Calculated properties

Crystal	Case	Method	Shortest bond from adsorbate Si to surface Rh [Å]	Shortest bond from adsorbate Si to surface Si [Å]	Shortest bond from adsorbate H to surface Si [Å]	Longest Si-H bond length within the adsorbate [Å]	Si-I bond length within the adsorbate [Å]
SiH2I adsorbed on Si-terminated MnP-type RhSi(011) (axes b < a < c) precovered with 4.4 PF3 per nm²	1.58 nm² surface supercell	rev-vdW-DF2	2.36	2.55	1.70	1.68	2.47